First-principles data

formula, system, functional, remark, C-H bond distance [Å], bonded C–C distance [Å], perpendicular height above the outermost heavy atom of the adsorbate-free substrate [Å]
α-cristobalite SiO2(101) with 4.9 single silanols per nm², "C atom (in C16H42N4Zr; bonded to 3 H and C; one of 8 alike) of reacted Zr(NEt2)4 (turned into C16H42N4Zr (with H2 from the slab, on O)), coverage 0.61 per nm²", r2SCAN+rVV10, other products may be lower, 1.09, 1.52, 3.3